Simulation summary

When Hf3Zr3Pt4Ni2 (space group P-1) ((2+2) SL) is calculated with DFT (r2SCAN), the DOS within ~0.4 eV of EF is 0.663 states/eV per atom.
We ran hybrid DFT (HSE06) on YLuLa6O2 (space group P4/mmm) ((1+1) SL) and found that its DOS within ~0.4 eV of EF is 0.744 states/eV per atom.